Simulation summary

compound & case & functional & remark & result \\
\hline
polar Pca2₁ phase of Hf0.75Zr0.25O2 with 12.5 cat.% Gd and compensating vacancies on 3.12% of O sites & zero stress, one Hf21Zr7Gd4O62 special quasirandom structure (SQS) & hybrid DFT (HSE06) & - & average clamped static dielectric constant 22.8; low-frequency dielectric constant along [100], the long axis, at constant strain 19.6; constant-strain static dielectric constant, b-axis component 23.1; static dielectric constant along the polar c axis at fixed strain 25.7 \\
a (110) superlattice of perovskite SrTiO3 and SrZrO3 & 2 and 2 cation planes in turn, stress-free, space group Pc, pseudocubic axes a ≤ b, single domain at 0 K and fixed strain & DFT-PBEsol & the same calculation in r2SCAN+rVV10 missed its lab check; the cell is polar, so this may be a frozen ferroelectric's response; omits the quantum motion that keeps real SrTiO3 non-polar & orientationally averaged static dielectric constant 60.9; static dielectric constant along the stacking direction 82.9; static dielectric constant ε_0 in the a direction 75.5; static ε_r along b 75.5; static permittivity ε_c 31.7 \\
Ba,Nb-codoped polar orthorhombic Hf0.5Zr0.5O2 (Pca2₁) with 6.25% Ba and 12.5% Nb on the cation sites & zero stress, one Hf13Zr13Nb4Ba2O64 special quasirandom structure (SQS) & DFT-PBEsol & - & average clamped static dielectric constant 28.2; low-frequency dielectric constant along [100], the long axis, at constant strain 24.9; constant-strain static dielectric constant, b-axis component 31.3; static dielectric constant along the polar c axis at fixed strain 28.3 \\
Hf0.5Zr0.5O2:La,Mo (12.5 and 6.25 cat%, respectively) in the monoclinic P21/c phase & zero stress, one Hf13Zr13La4Mo2O64 special quasirandom structure (SQS) & DFT (LDA) & the monoclinic phase is strongly distorted & average clamped static dielectric constant 26.5; minimum principal static dielectric constant (clamped, constant strain) 19.6; intermediate principal static dielectric constant at constant strain 28.5; greatest principal value of the static relative permittivity tensor at zero strain change 31.3 \\
defective anatase TiO2 (16 f.u. cell, 4 Ti → V, 1 Ti vacancy) & lowest-energy configuration in the search, zero-stress geometry, symmetry C2, a ≤ b along the parent anatase axes, single-domain crystal at constant strain, 0 K & DFT-PBEsol & the same calculation in r2SCAN+rVV10 missed its lab check; a very soft mode makes the permittivity uncertain along one axis; the cell is polar, so this may be a frozen ferroelectric's response & orientationally averaged static dielectric constant 95.8; static dielectric constant ε_0 in the a direction 128; static ε_r along b 128; static permittivity ε_c 30.8 \\
RP-phase Sr5Ti4O13 co-doped with 2 La at the Sr site and 2 Al at the Ti site per 2 f.u. & lowest-energy configuration found, zero stress, SG P-1, ideal RP axes a ≤ b, single-domain, 0 K, strain held fixed & r²SCAN+rVV10 with PBEsol's Born charges and ε∞ & this method missed its lab check; its symmetry isn't settled & orientationally averaged static dielectric constant 52.9; static dielectric constant ε_0 in the a direction 65.0; static ε_r along b 65.1; static permittivity ε_c 28.6 \\
tetragonal (P42/nmc) ZrO2 with Mg on 6.25% of the cation sites and Mo on 6.25% of the cation sites & stress-free, one quasi-random Zr28Mg2Mo2O64 cell & hybrid DFT (HSE06) & the same calculation in r2SCAN+rVV10 missed its lab check; the tetragonal cell is distorted, and is tetragonal only on average; the cell is held, and may deform if free & average clamped static dielectric constant 38.8; minimum principal static dielectric constant (clamped, constant strain) 22.0; intermediate principal static dielectric constant at constant strain 39.8; greatest principal value of the static relative permittivity tensor at zero strain change 54.7 \\
Y,H-codoped t-ZrO2 (P42/nmc) with 3.12% Y on the cation sublattice and 1.56% H on the anion sublattice & zero stress, one Zr31YO63H special quasirandom structure (SQS) & hybrid DFT (HSE06) & the same calculation in r2SCAN+rVV10 missed its lab check & average clamped static dielectric constant 51.6; minimum principal static dielectric constant (clamped, constant strain) 18.7; intermediate principal static dielectric constant at constant strain 68.0; greatest principal value of the static relative permittivity tensor at zero strain change 68.1 \\
monoclinic Hf0.25Zr0.75O2, space group P21/c, with Si substituted on 3.12% of the cation sublattice & zero stress, one Zr24Hf7SiO64 special quasirandom structure (SQS) & DFT (r2SCAN) & - & average clamped static dielectric constant 19.0; minimum principal static dielectric constant (clamped, constant strain) 16.0; intermediate principal static dielectric constant at constant strain 19.6; greatest principal value of the static relative permittivity tensor at zero strain change 21.5 \\
polar orthorhombic (Pca21) Hf0.25Zr0.75O2 with Gd on 6.25% of the cation sites and compensating vacancies on 1.56% of the O sites & stress-free, one quasi-random Zr23Hf7Gd2O63 cell & DFT (LDA) & - & average clamped static dielectric constant 24.1; low-frequency dielectric constant along [100], the long axis, at constant strain 20.7; constant-strain static dielectric constant, b-axis component 25.5; static dielectric constant along the polar c axis at fixed strain 25.9 \\
perovskite SrZrO3 with 1 Ga for Zr and 1 F for O in 8 formula units & lowest arrangement found, stress-free, space group P1, pseudocubic axes a ≤ b ≤ c, single domain at 0 K and fixed strain & DFT-PBEsol & the same calculation in r2SCAN+rVV10 missed its lab check; the cell is polar, so this may be a frozen ferroelectric's response & orientationally averaged static dielectric constant 33.6; static dielectric constant ε_0 in the a direction 31.3; static ε_r along b 31.3; static permittivity ε_c 38.2 \\
P42/nmc tetragonal Hf0.5Zr0.5O2 containing 9.38% yttrium and 9.38% vanadium on the metal sites & zero stress, one Hf13Zr13Y3V3O64 special quasirandom structure (SQS) & DFT (r2SCAN) & the same calculation in r2SCAN+rVV10 missed its lab check & average clamped static dielectric constant 41.0; minimum principal static dielectric constant (clamped, constant strain) 24.9; intermediate principal static dielectric constant at constant strain 41.9; greatest principal value of the static relative permittivity tensor at zero strain change 56.3 \\
perovskite BaZrO3 with 2 N for O and 1 O vacancy in 8 formula units & lowest arrangement found, stress-free, space group P1, pseudocubic axes a ≤ b ≤ c, single domain at 0 K and fixed strain & DFT (LDA) & the same calculation in r2SCAN+rVV10 missed its lab check; functionals disagree on whether it's polar; the cell is polar, so this may be a frozen ferroelectric's response & orientationally averaged static dielectric constant 41.8; static dielectric constant ε_0 in the a direction 41.4; static ε_r along b 41.0; static permittivity ε_c 43.0 \\
rutile TiO2 with 2 Sc for Ti and 1 O vacancy in 24 formula units & lowest arrangement found, stress-free, space group P1, the ideal rutile cell's axes a ≤ b, single domain at 0 K and fixed strain & r²SCAN+rVV10 with PBEsol's Born charges and ε∞ & this method missed its lab check; the cell is polar, so this may be a frozen ferroelectric's response; undoped rutile TiO2 comes out much too soft & orientationally averaged static dielectric constant 233; static dielectric constant ε_0 in the a direction 201; static ε_r along b 189; static permittivity ε_c 309 \\
P42/nmc tetragonal ZrO2 containing 6.25% zinc and 6.25% molybdenum on the metal sites & zero stress, one Zr28Zn2Mo2O64 special quasirandom structure (SQS) & DFT (r2SCAN) & the same calculation in r2SCAN+rVV10 missed its lab check; the tetragonal cell is distorted, and is tetragonal only on average; the cell is held, and may deform if free & average clamped static dielectric constant 39.5; minimum principal static dielectric constant (clamped, constant strain) 21.0; intermediate principal static dielectric constant at constant strain 45.0; greatest principal value of the static relative permittivity tensor at zero strain change 52.4 \\
Pca2_1 ZrO2 with 12.5 cat.% Al clustered on adjacent cation sites and compensating V_O on 3.12% of O sites & fully relaxed Zr28Al4O62 supercell & hybrid DFT (HSE06) & - & average clamped static dielectric constant 26.9; low-frequency dielectric constant along [100], the long axis, at constant strain 19.9; constant-strain static dielectric constant, b-axis component 25.8; static dielectric constant along the polar c axis at fixed strain 35.1 \\
P42/nmc tetragonal Hf0.5Zr0.5O2 containing 6.25% lanthanum and 3.12% tungsten on the metal sites & zero stress, one Zr15Hf14La2WO64 special quasirandom structure (SQS) & DFT (LDA) & the same calculation in r2SCAN+rVV10 missed its lab check & average clamped static dielectric constant 39.6; minimum principal static dielectric constant (clamped, constant strain) 23.2; intermediate principal static dielectric constant at constant strain 45.4; greatest principal value of the static relative permittivity tensor at zero strain change 50.2 \\
tetragonal (P42/nmc) Hf0.75Zr0.25O2 with Ga on 12.5% of the cation sites and compensating vacancies on 3.12% of the O sites & stress-free, one quasi-random Hf21Zr7Ga4O62 cell & DFT-PBEsol & the same calculation in r2SCAN+rVV10 missed its lab check; the tetragonal cell is distorted, and is tetragonal only on average & average clamped static dielectric constant 29.4; minimum principal static dielectric constant (clamped, constant strain) 25.6; intermediate principal static dielectric constant at constant strain 29.9; greatest principal value of the static relative permittivity tensor at zero strain change 32.8 \\
Hf0.5Zr0.5O2 (monoclinic, P21/c) with an Se anion-site fraction of 1.56% & zero stress, one Hf16Zr16O63Se special quasirandom structure (SQS) & hybrid DFT (HSE06) & - & average clamped static dielectric constant 19.1; minimum principal static dielectric constant (clamped, constant strain) 15.9; intermediate principal static dielectric constant at constant strain 19.7; greatest principal value of the static relative permittivity tensor at zero strain change 21.5 \\
P42/nmc tetragonal ZrO2 containing 12.5% scandium and 6.25% molybdenum on the metal sites & zero stress, one Zr26Sc4Mo2O64 special quasirandom structure (SQS) & DFT (r2SCAN) & the same calculation in r2SCAN+rVV10 missed its lab check & average clamped static dielectric constant 40.7; minimum principal static dielectric constant (clamped, constant strain) 22.4; intermediate principal static dielectric constant at constant strain 47.0; greatest principal value of the static relative permittivity tensor at zero strain change 52.7 \\
HfO2:Al,P (9.38 and 9.38 cat%, respectively) in the monoclinic P21/c phase & zero stress, one Hf26Al3P3O64 special quasirandom structure (SQS) & DFT (LDA) & - & average clamped static dielectric constant 16.5; minimum principal static dielectric constant (clamped, constant strain) 14.2; intermediate principal static dielectric constant at constant strain 16.0; greatest principal value of the static relative permittivity tensor at zero strain change 19.2 \\
P42/nmc tetragonal Hf0.5Zr0.5O2 containing 6.25% aluminum and 6.25% phosphorus on the metal sites & zero stress, one Hf14Zr14Al2P2O64 special quasirandom structure (SQS) & DFT-PBEsol & the same calculation in r2SCAN+rVV10 missed its lab check; the tetragonal cell is distorted, and is tetragonal only on average & average clamped static dielectric constant 31.1; minimum principal static dielectric constant (clamped, constant strain) 20.8; intermediate principal static dielectric constant at constant strain 31.9; greatest principal value of the static relative permittivity tensor at zero strain change 40.4 \\
t-Hf0.5Zr0.5O2:Eu (P42/nmc) with 12.5% Eu on the cation sublattice and 3.12% charge-compensating V_O on the O sublattice & zero stress, one Hf14Zr14Eu4O62 special quasirandom structure (SQS) & DFT (r2SCAN) & the same calculation in r2SCAN+rVV10 missed its lab check; the tetragonal cell is distorted, and is tetragonal only on average; nearer to cubic than to tetragonal & average clamped static dielectric constant 33.4; minimum principal static dielectric constant (clamped, constant strain) 26.4; intermediate principal static dielectric constant at constant strain 32.3; greatest principal value of the static relative permittivity tensor at zero strain change 41.6 \\
tetragonal HfO2 in P42/nmc with Sr at 3.12% of the cation sites, compensating O vacancies at 1.56% and non-compensating O vacancies at 1.56% of the O sites & zero stress, one Hf31SrO62 special quasirandom structure (SQS) & r²SCAN+rVV10 & this method missed its lab check; the tetragonal cell is distorted, and is tetragonal only on average & average clamped static dielectric constant 27.8; minimum principal static dielectric constant (clamped, constant strain) 21.2; intermediate principal static dielectric constant at constant strain 29.8; greatest principal value of the static relative permittivity tensor at zero strain change 32.3 \\
perovskite BaTiO3 with 1 Mg for Ti and 2 La for Ba in 8 formula units & lowest arrangement found, stress-free, space group Cm, pseudocubic axes a ≤ b ≤ c, single domain at 0 K and fixed strain & r²SCAN+rVV10 with PBEsol's Born charges and ε∞ & this method missed its lab check; functionals disagree on whether it's polar; the cell is polar, so this may be a frozen ferroelectric's response & orientationally averaged static dielectric constant 137; static dielectric constant ε_0 in the a direction 303; static ε_r along b 54.4; static permittivity ε_c 54.4 \\
anatase TiO2 supercell of 8 formula units with 2 La and 1 W substituting for Ti & lowest-energy configuration in the search, zero-stress geometry, symmetry P1, a ≤ b along the parent anatase axes, single-domain crystal at constant strain, 0 K & r²SCAN+rVV10 with PBEsol's Born charges and ε∞ & this method missed its lab check; the anatase cell is probably only metastable; the anatase cell is partly reconstructed; another form of the cell is lower in this method & orientationally averaged static dielectric constant 18.8; static dielectric constant ε_0 in the a direction 24.7; static ε_r along b 15.7 \\
rock-salt SrO with 1 Ba for Sr in 16 formula units & stress-free, space group Im-3m, pseudocubic axes a ≤ b ≤ c, single domain at 0 K and fixed strain & DFT (LDA) & the same calculation in r2SCAN+rVV10 missed its lab check & orientationally averaged static dielectric constant 20.5; static dielectric constant ε_0 in the a direction 20.5; static ε_r along b 20.5; static permittivity ε_c 20.5 \\
NaTaO3 crystallized in a perovskite lattice & (110) film, biaxial ε_∥ = -2%, SG Pnma, pc axes a ≤ b, monodomain, 0 K, const. strain & DFT-PBEsol & the same calculation in r2SCAN+rVV10 missed its lab check; the soft mode is very sensitive to the pseudopotentials & orientationally averaged static dielectric constant 135; out-of-plane static dielectric constant 226; static dielectric constant ε_0 in the a direction 171; static ε_r along b 171; static permittivity ε_c 63.0 \\
t-ZrO2:Tb (P42/nmc) with 18.8% Tb on the cation sublattice and 4.69% charge-compensating V_O on the O sublattice & zero stress, one Zr26Tb6O61 special quasirandom structure (SQS) & DFT (LDA) & the same calculation in r2SCAN+rVV10 missed its lab check; the tetragonal cell is distorted, and is tetragonal only on average; nearer to cubic than to tetragonal & average clamped static dielectric constant 31.3; minimum principal static dielectric constant (clamped, constant strain) 29.0; intermediate principal static dielectric constant at constant strain 30.8; greatest principal value of the static relative permittivity tensor at zero strain change 34.0 \\
tetragonal (P42/nmc) ZrO2 with Ca on 3.12% of the cation sites and W on 3.12% of the cation sites & stress-free, one quasi-random Zr30CaWO64 cell & r²SCAN+rVV10 & this method missed its lab check & average clamped static dielectric constant 46.3; minimum principal static dielectric constant (clamped, constant strain) 21.1; intermediate principal static dielectric constant at constant strain 54.6; greatest principal value of the static relative permittivity tensor at zero strain change 63.2 \\
tetragonal (P42/nmc) ZrO2 with Pr on 18.8% of the cation sites and compensating vacancies on 4.69% of the O sites & stress-free, one quasi-random Zr26Pr6O61 cell & r²SCAN+rVV10 & this method missed its lab check; the tetragonal cell is distorted, and is tetragonal only on average; nearer to cubic than to tetragonal & average clamped static dielectric constant 32.1; minimum principal static dielectric constant (clamped, constant strain) 28.0; intermediate principal static dielectric constant at constant strain 31.3; greatest principal value of the static relative permittivity tensor at zero strain change 36.9 \\
periodic (101) heterostructure of rutile-structured TiO2 and SiO2 & period of 3 + 1 cation planes, zero-stress cell, P21/c symmetry, axes of the ideal rutile cell, single domain, constant strain, T = 0 K & r²SCAN+rVV10 with PBEsol's Born charges and ε∞ & this method missed its lab check; undoped rutile TiO2 comes out much too soft & orientationally averaged static dielectric constant 104; static dielectric constant along the stacking direction 88.5; static dielectric constant ε_0 in the a direction 93.1; static ε_r along b 137; static permittivity ε_c 82.4 \\